Calculations on the B–Mg complex (B_Ga–Mg_Ga) in wurtzite gallium nitride (charge -1, C1 symmetry, local vibrational mode: the highest of 8) with r2SCAN meta-GGA yield an isotopic shift Δν in the harmonic approximation (¹⁰B relative to ¹¹B at the B atom of the defect) of 20.9 cm⁻¹ and a Δω_harm (¹⁴N → ¹⁵N at an N site 1.59 Å from the defect B) of -3.8 cm⁻¹.
Calculations on a N-vacancy complex (N_Si–V_Si) in silicon-I (charge +1, C3v symmetry, local vibrational mode: the only one, 2-fold degenerate) with r2SCAN meta-GGA yield an isotopic shift in harmonic frequency on replacing the defect's ¹⁴N with ¹⁵N of -17.7 cm⁻¹.
With r2SCAN meta-GGA, we obtain for C on Si's site next to interstitial C in 4H-SiC in P63mc (4H polytype, charge +2, Cs symmetry, local vibrational mode: the 2nd highest of 5) a Δω_harm (¹²C→¹³C at both defect C atoms) of -25.3 cm⁻¹.
Calculations on a vacancy of O next to interstitial H in monoclinic HfO2 in P21/c (charge +1, at a 3-fold site of O, C1 symmetry, local vibrational mode: the highest of 2) with r2SCAN meta-GGA (remark: the H fills the vacancy) yield a change in harmonic wavenumber upon deuteration at the defect's H site of -381.0 cm⁻¹ and a harmonic H/D frequency ratio with the defect's H replaced by D of 1.394.